{"formula": "gaseous SiBr4", "case": "from the crystal with space group P21/c, 4 formula units per primitive cell", "xc": "rev-vdW-DF2", "dipole moment μ [D]": 0.00, "lowest harmonic vibrational frequency [cm⁻¹]": 81, "mean Si-Br bond length [Å]": 2.211}
{"formula": "gaseous InMe2(NCO)", "case": "name: (isocyanato)dimethylindium", "xc": "ωB97M-V without VV10//ωB97X-D3(BJ)", "μ [D]": 4.97}
{"formula": "pair of neutral K and La atoms in vacuum", "case": "for the lowest state found, signed by the polarity of the lanthanum end", "xc": "scalar-relativistic r2SCAN", "electric dipole moment μ(r = 0.25 Å) [D]": 1.28, "electric dipole moment μ(r = 0.3 Å) [D]": 0.79, "electric dipole moment μ(r = 0.35 Å) [D]": -0.52, "electric dipole moment μ(r = 0.4 Å) [D]": -3.80, "electric dipole moment μ(r = 0.45 Å) [D]": -1.33, "electric dipole moment μ(r = 0.5 Å) [D]": -1.08}
{"formula": "pair of neutral Rb and Cs atoms in vacuum", "case": "for the lowest state found, signed by the polarity of the cesium end", "xc": "scalar-relativistic r2SCAN", "electric dipole moment μ(r = 0.35 Å) [D]": -2.40, "electric dipole moment μ(r = 0.4 Å) [D]": -0.29, "electric dipole moment μ(r = 0.45 Å) [D]": 0.44, "electric dipole moment μ(r = 0.5 Å) [D]": -1.22, "electric dipole moment μ(r = 0.6 Å) [D]": -1.51, "electric dipole moment μ(r = 0.7 Å) [D]": -0.98}
{"formula": "gaseous RhH(OH)Cl(CO)2", "xc": "ωB97X-D3(BJ)", "dipole moment μ [D]": 4.32}
{"formula": "pair of neutral H and O atoms in vacuum", "case": "for the lowest state found, signed by the polarity of the oxygen end", "xc": "scalar-relativistic r2SCAN", "electric dipole moment μ(r = 0.05 Å) [D]": -0.07, "electric dipole moment μ(r = 0.07 Å) [D]": -0.15, "electric dipole moment μ(r = 0.1 Å) [D]": -0.31, "electric dipole moment μ(r = 0.125 Å) [D]": -0.45, "electric dipole moment μ(r = 0.15 Å) [D]": -0.59, "electric dipole moment μ(r = 0.2 Å) [D]": -0.82}
{"formula": "gaseous BMe3(CO)", "xc": "PBE0-D3(BJ)", "electric dipole moment [D]": 1.05, "highest occupied molecular orbital (HOMO) energy [eV]": -8.32, "computed HOMO–LUMO gap [eV]": 7.04, "ZPE [kJ/mol]": 324.1, "S⦵(298 K) [J/(mol K)]": 355, "harmonic wavenumber of the strongest infrared band [cm⁻¹]": 2218}
{"formula": "gaseous Zr(NHMe)(OMe)3", "xc": "PBE0-D3(BJ)", "electric dipole moment [D]": 0.31, "highest occupied molecular orbital (HOMO) energy [eV]": -6.23, "computed HOMO–LUMO gap [eV]": 5.91, "ZPE [kJ/mol]": 464.3, "S⦵(298 K) [J/(mol K)]": 545, "harmonic wavenumber of the strongest infrared band [cm⁻¹]": 1210}